## rhombohedral Mg₄O₅V (R3̄m), start: HSE06
G₀W₀@HSE06 results
HSE06+G0W0 band gap: 4.03 eV
spin-conserving E_g^dir (G0W0/HSE06): 4.30 eV
CBM spin splitting ΔE_CBM (G₀W₀/HSE06): 0.00 eV
energy separation between spin-up and spin-down valence band maxima from one-shot GW on HSE06: 0.00 eV

## orthorhombic CuF₆Sr₂ (Cmce), start: HSE06
G₀W₀@HSE06 results
HSE06+G0W0 band gap: 8.36 eV
spin-conserving E_g^dir (G0W0/HSE06): 8.92 eV
CBM spin splitting ΔE_CBM (G₀W₀/HSE06): 0.81 eV
energy separation between spin-up and spin-down valence band maxima from one-shot GW on HSE06: 0.45 eV

## AlVO3 (R3c), start: HSE06
G₀W₀@HSE06 results
HSE06+G0W0 band gap: 3.61 eV
spin-conserving E_g^dir (G0W0/HSE06): 3.61 eV
CBM spin splitting ΔE_CBM (G₀W₀/HSE06): 1.02 eV
energy separation between spin-up and spin-down valence band maxima from one-shot GW on HSE06: 2.67 eV

## orthorhombic Cl₂CrSe₂V (Pmm2), start: HSE06
G₀W₀@HSE06 results
HSE06+G0W0 band gap: 1.21 eV
spin-conserving E_g^dir (G0W0/HSE06): 1.45 eV
CBM spin splitting ΔE_CBM (G₀W₀/HSE06): 0.94 eV
energy separation between spin-up and spin-down valence band maxima from one-shot GW on HSE06: 0.24 eV

## Mg2MnF6 (P-31m), start: HSE06
G₀W₀@HSE06 results
HSE06+G0W0 band gap: 9.30 eV
spin-conserving E_g^dir (G0W0/HSE06): 9.30 eV
CBM spin splitting ΔE_CBM (G₀W₀/HSE06): 0.00 eV
energy separation between spin-up and spin-down valence band maxima from one-shot GW on HSE06: 0.00 eV

## monoclinic O₄Ti₂V (C2/c), start: HSE06
G₀W₀@HSE06 results
HSE06+G0W0 band gap: 2.18 eV
spin-conserving E_g^dir (G0W0/HSE06): 2.25 eV
CBM spin splitting ΔE_CBM (G₀W₀/HSE06): 0.00 eV
energy separation between spin-up and spin-down valence band maxima from one-shot GW on HSE06: 0.00 eV